| Crystal | Symmetry | Case | Theory | Remark | Result |
|---|---|---|---|---|---|
| wurtzite GaN | P63mc | F on N's site next to Ge on Ga's site, net spin 0 μB at charge +3 and 1 μB at charge +2 | r2SCAN | one charge is never the lowest (negative U); the pair isn't bound at some charges; from an extrapolated curve; such values missed their lab check | lattice relaxation energy in charge state +2, starting from the relaxed structure of charge state +3 1.56 eV |
| TiSi2 | Cmcm | V migration by the vacancy mechanism, on Ti's site, paired with a vacancy of Ti, axes a < c < b | PBEsol on r2SCAN geometries | not checked against measurements; an upper bound; activation energies built on it missed their lab check | activation energy for migration in the [001] direction 4.79 eV; upper estimate of the hopping barrier for two-dimensional migration within the (010) plane 5.70 eV; Em (3D), upper bound 6.80 eV; E_saddle,max (solute hops) − E_min (solute–vacancy pair) 4.72 eV |
| extra La atom in borosilicate glass with four B to 15 Si | - | q = +3, EF = Eg/2 above the VBM, average of the lowest-energy sites of all cells | r2SCAN+rVV10 on r2SCAN geometries | not checked against measurements; the glass is a bond-switching model | heat of solution relative to bulk La 0.27 eV; incorporation energy relative to an isolated La atom -3.95 eV |
| InAl7N8 | Cm | Ir on In's site, an ordered alloy, with the pure elements as reservoirs | HSE06 | a hybrid suits this metal reservoir poorly; not checked against measurements | formation energy (EF = Eg/2) 3.76 eV; most stable charge state with the Fermi level at midgap 1 e; ΔEf(q = +2) with the Fermi energy at the VBM -0.11 eV; ΔEf(q = +1) with the Fermi energy at the VBM 1.49 eV; ΔEf(q = 0) with the Fermi energy at the VBM 3.80 eV; ΔEf(q = -1) with the Fermi energy at the VBM 6.80 eV |